Calculated properties

When ZrPt [Pmma] (on the lattice of TiPt) is calculated with HSE06, the lowest optical phonon at the zone centre (negative if imaginary) is 85.82 cm⁻¹. When pyrite-type SiO2 [Pa-3] is calculated with r2SCAN, the lowest optical phonon at the zone centre (negative if imaginary) is 344.8 cm⁻¹. We ran PET-MAD-S 1.6 (machine-learned potential) on BeZn4S4Te [R3m] (-1.2% uniaxial strain along [11-20]) and found that its lowest optical phonon at the zone centre (negative if imaginary) is 39.15 cm⁻¹. We ran r2SCAN on B2NP [P-4m2] and found that its lowest optical phonon at the zone centre (negative if imaginary) is 427.5 cm⁻¹, its mean lattice thermal conductivity at 300 K is 92.93 W/(m K), its lattice thermal conductivity across the c axis at 300 K is 93.31 W/(m K), its lattice thermal conductivity along the c axis at 300 K is 92.15 W/(m K) and its mean lattice thermal conductivity at 300 K with a single isotope of each element is 98.60 W/(m K). We ran HSE06 on BaHBrCl [Pm] (at 1 GPa) and found that its lowest optical phonon at the zone centre (negative if imaginary) is 47.08 cm⁻¹. We ran PET-OMat-S (machine-learned potential) on Heusler Co2MnSb [Fm-3m] and found that its lowest optical phonon at the zone centre (negative if imaginary) is 189.4 cm⁻¹. We ran PET-OMAD-S (machine-learned potential) on AgSnF6 [P-1] (-1.5% biaxial strain in the (001) plane) and found that its lowest optical phonon at the zone centre (negative if imaginary) is 78.71 cm⁻¹. We ran PBEsol on HfTiIn [P4/nmm] (on the lattice of HfZrIn) and found that its lowest optical phonon at the zone centre (negative if imaginary) is 63.93 cm⁻¹.